Computed values

When the reaction Al(dmap)I2* → AlI2* + dmap* on Al-terminated NiAl(100) (dmap: 1-dimethylamino-2-propoxide) is calculated with rev-vdW-DF2 (remark: close to its periodic image, so may depend on the cell's size), the length of the breaking Al-O bond in the transition state is 3.14 Å, the ν_imag of the transition state (magnitude, slab frozen) is 84 cm^-1, the net Bader charge on the adsorbate in the activated complex is -1.77 e and the ZPE correction to E_a,fwd is -0.04 eV.